DFT results

YSnP2 in R-3m by r2SCAN => r2SCAN logarithmically averaged phonon energy ħω_log 19.2 meV, defect-free London length λL with the r2SCAN functional 80 nm, r2SCAN superconducting coherence length in the clean limit 145 nm, spread of SC gap Δ(k) over the FS, r2SCAN 48 %, electron–phonon coupling constant times mean square phonon energy in r2SCAN 275 meV²
CaPtSi3 in I4mm by r2SCAN => r2SCAN logarithmically averaged phonon energy ħω_log 20.5 meV, defect-free London length λL with the r2SCAN functional 50 nm, r2SCAN superconducting coherence length in the clean limit 411 nm, spread of SC gap Δ(k) over the FS, r2SCAN 38 %, electron–phonon coupling constant times mean square phonon energy in r2SCAN 376 meV²
Pt4Hg2Si in P4/mmm by r2SCAN => r2SCAN logarithmically averaged phonon energy ħω_log 9.6 meV, product λ⟨ω²⟩ of EPC constant and mean square phonon frequency 55 meV²
Th2Bi in I4/mmm by r2SCAN => r2SCAN logarithmically averaged phonon energy ħω_log 7.7 meV, product λ⟨ω²⟩ of EPC constant and mean square phonon frequency 32 meV²
Ba2Pt in R-3m by r2SCAN => r2SCAN logarithmically averaged phonon energy ħω_log 6.5 meV, electron–phonon coupling constant times mean square phonon energy in r2SCAN 8 meV²
Ca3InN in Pm-3m by r2SCAN => r2SCAN logarithmically averaged phonon energy ħω_log 14.3 meV, electron–phonon coupling constant times mean square phonon energy in r2SCAN 125 meV²
ZrReTc in Imma by r2SCAN => r2SCAN logarithmically averaged phonon energy ħω_log 13.7 meV, defect-free London length λL with the r2SCAN functional 62 nm, r2SCAN superconducting coherence length in the clean limit 10 nm, spread of SC gap Δ(k) over the FS, r2SCAN 30 %, electron–phonon coupling constant times mean square phonon energy in r2SCAN 377 meV²
La2Rh2Au in Cmmm by r2SCAN => r2SCAN logarithmically averaged phonon energy ħω_log 6.8 meV, defect-free London length λL with the r2SCAN functional 66 nm, r2SCAN superconducting coherence length in the clean limit 260 nm, spread of SC gap Δ(k) over the FS, r2SCAN 129 %, product λ⟨ω²⟩ of EPC constant and mean square phonon frequency 53 meV²
Pt7Zn in Fm-3m by r2SCAN => r2SCAN logarithmically averaged phonon energy ħω_log 10.9 meV, defect-free London length λL with the r2SCAN functional 33 nm, r2SCAN superconducting coherence length in the clean limit 656 nm, electron–phonon coupling constant times mean square phonon energy in r2SCAN 77 meV², thermodynamic critical magnetic field at 0 K 12 mT
LuYRh2 in Fm-3m by r2SCAN => r2SCAN logarithmically averaged phonon energy ħω_log 10.6 meV, electron–phonon coupling constant times mean square phonon energy in r2SCAN 16 meV²
DyPt2Be3 in P6/mmm by r2SCAN => r2SCAN logarithmically averaged phonon energy ħω_log 16.6 meV, defect-free London length λL with the r2SCAN functional 42 nm, r2SCAN superconducting coherence length in the clean limit 273 nm, spread of SC gap Δ(k) over the FS, r2SCAN 92 %, electron–phonon coupling constant times mean square phonon energy in r2SCAN 413 meV²
Tl3Sb in R-3c by r2SCAN => r2SCAN logarithmically averaged phonon energy ħω_log 4.0 meV, defect-free London length λL with the r2SCAN functional 72 nm, r2SCAN superconducting coherence length in the clean limit 97 nm, spread of SC gap Δ(k) over the FS, r2SCAN 32 %, electron–phonon coupling constant times mean square phonon energy in r2SCAN 34 meV²
Nb2MoGe in Ama2 by r2SCAN => r2SCAN logarithmically averaged phonon energy ħω_log 20.3 meV, defect-free London length λL with the r2SCAN functional 110 nm, r2SCAN superconducting coherence length in the clean limit 216 nm, spread of SC gap Δ(k) over the FS, r2SCAN 47 %, electron–phonon coupling constant times mean square phonon energy in r2SCAN 230 meV²
TiCu2Zn in Fm-3m by r2SCAN => r2SCAN logarithmically averaged phonon energy ħω_log 15.2 meV, electron–phonon coupling constant times mean square phonon energy in r2SCAN 91 meV²
LiAu3 in Pm-3m by r2SCAN => r2SCAN logarithmically averaged phonon energy ħω_log 8.5 meV, product λ⟨ω²⟩ of EPC constant and mean square phonon frequency 53 meV²
Zr2Nb2MoAl in Cmcm by r2SCAN => r2SCAN logarithmically averaged phonon energy ħω_log 14.5 meV, defect-free London length λL with the r2SCAN functional 75 nm, r2SCAN superconducting coherence length in the clean limit 23 nm, spread of SC gap Δ(k) over the FS, r2SCAN 63 %, electron–phonon coupling constant times mean square phonon energy in r2SCAN 260 meV²